Calculated properties

## amorphous 10:1:1 indium-gallium-zinc oxide, O atom (bonded to 2 In, 1 Ga and 1 Zn; 2.48 Å from the defect) at interstitial H (charge -1; as a hydroxyl; nearest metals In at 2.6 Å, Ga at 2.7 Å, In at 2.7 Å, In at 2.7 Å and In at 2.8 Å)
LAK on r2SCAN geometries results
remark: such values missed their lab check; a learned potential made the glass; it may ionize in a larger cell; metals trap two of the electrons, and in HSE06 such forms are almost never as stable as charge +1
electric quadrupole coupling constant C_Q of the O-17 nucleus: -2.32 MHz

## amorphous InGaZnO4 (cooled at 270 K/ps), O atom (bonded to 1 In, 1 Ga and 1 Zn; 2.60 Å from the defect) at an O vacancy holding two H (charge 0; as two H on metals; the missing O was bonded to 2 In, 1 Ga and 1 Zn; nearest metals Ga at 1.8 Å, In at 2.2 Å, In at 2.3 Å, Zn at 2.3 Å and In at 3.6 Å)
LAK on r2SCAN geometries results
remark: such values missed their lab check; a learned potential made the glass
electric quadrupole coupling constant C_Q of the O-17 nucleus: 4.63 MHz

## amorphous Ga-Zn mixed oxide with a molar Ga-to-Zn ratio of 1:5, O atom (bonded to 4 Zn at 1.89 to 2.06 Å), melt-quench model no. 1, without defects
r2SCAN with semicore states results
remark: such values missed their lab check; a learned potential made the glass
electric quadrupole coupling constant C_Q of the O-17 nucleus: 4.72 MHz

## amorphous 3:2:1 indium-gallium-zinc oxide, O atom (bonded to 3 In and 1 Zn; 3.68 Å from the defect) at interstitial H (charge +1; as a hydroxyl; nearest metals Zn at 2.4 Å, Ga at 2.5 Å, In at 2.6 Å, In at 2.9 Å and Ga at 3.0 Å)
r2SCAN meta-GGA results
remark: such values missed their lab check; a learned potential made the glass
electric quadrupole coupling constant C_Q of the O-17 nucleus: 2.58 MHz
EFG tensor asymmetry: 0.41